Calculated properties

We ran DFT-r2SCAN on KNO2 [P2_1/c, monoclinic] and found that its density is 2.01 g/cm³, its energy above competing phases is 16 meV/atom and its cohesive energy is 3.81 eV/atom. When KNO2 (phase not stated) is measured, the density is 1915 kg/m³, or 1.915 g/cm³ (298 K).

When AgO [C2] is calculated with DFT-r2SCAN, the density is 7.73 g/cm³, the cohesive energy is 2.97 eV/atom and the states at Fermi level is 0.482 per eV per atom. In the lab, AgO (P21/c) shows a density of 7.48 g/cm³.

We ran r2SCAN+rVV10 on B2SO6 [Fdd2, orthorhombic] and found that its density is 2.83 g/cm³ and its cohesive energy is 5.58 eV/atom.

When VAs2 [C2/m, monoclinic] is calculated with DFT-r2SCAN, the density is 6.94 g/cm³, the energy above competing phases is 7 meV/atom, the cohesive energy is 3.90 eV/atom and the states at Fermi level is 0.13 per eV per atom.

When MgGe3Te4 [R3m, rhombohedral] is calculated with DFT-r2SCAN, the density is 5.71 g/cm³ and the cohesive energy is 3.07 eV/atom.

When NbWO7Cl [P1, triclinic] is calculated with r2SCAN+rVV10, the density is 4.91 g/cm³ and the cohesive energy is 5.49 eV/atom.

When BiBa2 [R-3m, rhombohedral] (non-spin-polarized) is calculated with r2SCAN+rVV10, the density is 4.34 g/cm³, the cohesive energy is 3.16 eV/atom and the states at Fermi level is 0.697 per eV per atom.

We ran DFT-r2SCAN on Pb2RuLa4 [I-42d, tetragonal] and found that its density is 7.96 g/cm³, its energy above competing phases is 123 meV/atom, its cohesive energy is 4.51 eV/atom and its states at Fermi level is 0.90 per eV per atom.